Computed values

compound  symmetry  system  theory  remark  principal ¹⁸¹Ta hyperfine value (smallest in size) [MHz]  principal ¹⁸¹Ta hyperfine value (middle in size) [MHz]  principal ¹⁸¹Ta hyperfine value (largest in size) [MHz]
ordered Hf$_{0.5}$Zr$_{0.5}$O$_2$  Pc  aluminum-tantalum pair ($\mathrm{Al_{Hf}}$–$\mathrm{Ta_{Hf}}$), polar orthorhombic phase, Hf and Zr in alternate (001) planes, charge +1, spin 1/2, about C1 symmetry, nucleus: Ta with 7 O at 1.92 to 2.28 Å, part of the defect, 4.18 Å from the atom with the most spin  hybrid DFT (HSE06)  transition-metal guests' couplings missed their lab check; the PAW potential made test molecules' isotropic parts too large; the isotropic part lacks core polarization; in a test radical the isotropic part was over 25% off the all-electron value  -0.32  -0.52  0.57